Simulation summary

## In3GaP2Sb2 (Amm2)
MACE-MPA-0 (machine-learned potential) results
B0: 50 GPa

## tetragonal Ca1 Cl2 I2 Rb2 (I4/mmm, #139)
DD-r²SCANH results
calculated lowest direct bandgap: 6.721 eV

## orthorhombic As1 Ga5 P2 Sb2 (Imm2, #44)
PBEsol results
volume per atom: 24 Å^3/atom

## tetragonal Ca4 Hf3 O10 (I4/mmm, #139)
HSE06 results
calculated density: 6.109 g/cm^3
average nearest-neighbour interatomic distance: 2.144 Å
a-axis length: 4.062 Å
average distance from the Hf site to its 6 nearest neighbors: 2.035 Å